* Cs2GeSb2 [C2/c, monoclinic]: DFT-HSE06 computed minimum vertical gap between the valence and conduction bands 1.27 eV, computed SOC-corrected band gap 1.09 eV
* K2MnAs2O7 [P-421m, tetragonal]: r²SCAN+U incompressibility 43 GPa
* IrPt12Ag13 [R-3, rhombohedral]: DFT-r2SCAN ρ_calc 15.74 g/cm3, E_hull (compound itself excluded from the hull) 29 meV per atom, cohesive energy E_c 4.36 eV per atom, density of states at the Fermi level 0.36 per eV per atom
* ordered Ga0.25Al0.75Te [P3m1, trigonal]: r²SCAN+rVV10 incompressibility 25 GPa
* TlCaAl3Si5O16 [P-1, triclinic]: r²SCAN+rVV10 heat of formation -3.07 eV per atom
* CoInGa2(BO3)4 [R-3, rhombohedral]: DFT-r2SCAN G-modulus 111 GPa, Young's modulus 284 GPa
* Ba6Mg19In4 [C2/m, monoclinic]: DFT-r2SCAN ρ_calc 3.41 g/cm3, E_hull (compound itself excluded from the hull) 12 meV per atom, cohesive energy E_c 2.08 eV per atom, density of states at the Fermi level 0.37 per eV per atom
* TcSb [P213, cubic]: DFT-r2SCAN ρ_calc 10.08 g/cm3, E_hull (compound itself excluded from the hull) 196 meV per atom, cohesive energy E_c 4.26 eV per atom